DFT results

Formula, Symmetry, Method, Volume [Å^3/atom]
MgCd2HgTe4, R3m, DFT-r2SCAN, 34.9
Hf4NbMoC6, Amm2, DFT-PBEsol, 11.6
Rh2Ir5Pt, C222, DFT-r2SCAN, 14.2
Ru2AlSi, P4/mmm, DFT-r2SCAN, 12.7
ScTi3, Cmcm, DFT-PBEsol, 18.0
Sn2CdTeS2, Cmcm, DFT-r2SCAN, 26.7
V2W, P-3m1, r2SCAN+D3(BJ), 13.9
InSbTe2S, Cm, rVV10, 30.9
HfZr2SnO8, P-42m, TM, 11.2
Y4ScGa3C4O4, Pm, DFT-PBEsol, 13.8
Ca2LaInS4, P2/m, DFT-r2SCAN, 25.6
TiNb, P4/mmm, DFT-r2SCAN, 17.5